DFT results

With RPBE on r²SCAN geometries, we obtain for one impact of a neutral 25 eV H atom on Si(100)-(2×1), with one H on each dimer atom (incident along the normal, on a line that passes 1.92 Å from Si 1.2 Å below the top and 0.14 Å from Si 2.5 Å below the top, slab at 0 K, at the moment of the greatest force on the projectile) (remark: not checked against measurements; the pseudopotentials make the closest collision's repulsion too low; one trajectory, not a mean) a potential energy (relative to the slab at rest and the projectile far away) of 22.93 eV.
Calculations on one impact of a neutral 50 eV Ar atom on (0001) surface of β-Si₃N₄ bearing 6.0 OH and 6.0 NH per nm² (incident along the normal, aimed at a point 0.1 Å from the highest Si atom, on a line that passes 0.96 Å from O 1.2 Å above the top and 1.84 Å from H 1.1 Å above the top, slab at 0 K, at the moment of the greatest force on the projectile) with PBEsol on r²SCAN geometries (remark: not checked against measurements; one trajectory, not a mean) yield a potential energy (relative to the slab at rest and the projectile far away) of 20.56 eV.
Calculations on one impact of a neutral 8 eV He atom on pristine W(100) (incident along the normal, on a line that passes 1.87 Å from W at the top and 0.60 Å from W 1.5 Å below the top, slab at 0 K, at the moment of the greatest force on the projectile) with r2SCAN (remark: not checked against measurements; one trajectory, not a mean) yield a potential energy (relative to the slab at rest and the projectile far away) of 6.69 eV.
Calculations on one impact of a neutral 25 eV Ar atom on α-quartz SiO₂(0001) (9.7 geminal silanols per nm²) with 9.7 OH per nm² replaced by F (incident along the normal, aimed at a point 0.1 Å from the highest Si atom, on a line that passes 0.91 Å from F 1.3 Å above the top and 0.10 Å from Si at the top, slab at 0 K, at the moment of the greatest force on the projectile) with r2SCAN (remark: not checked against measurements; one trajectory, not a mean) yield a potential energy (relative to the slab at rest and the projectile far away) of 6.76 eV.